Simulation summary

Task: estimate the r2SCAN-D4//ωB97X-D3(BJ) result for the gas-phase dissociative ionization e⁻ + MgH → Mg + H⁺ + 2 e⁻ (remark: not checked against measurements).
Answer: 0 K thermochemical limit for the reaction 15.13 eV

Task: estimate the optB88-vdW//r2SCAN+rVV10 result for Mo(CO)6 adsorbed on a full inhibitor layer of acetylacetone (enol) (bound by Hacac + OH* → C5H7O2* + H2O; 3.6 per nm²), less one molecule per cell, on amorphous Al2O3 with 7.2×10¹⁴ OH/cm² (A = 1.11 nm² per cell) (remark: not checked against measurements; one patch of a glass that a learned potential made; the slab has a lower form).
Answer: energy change on adsorption of the intact molecule (negative if bound) -0.65 eV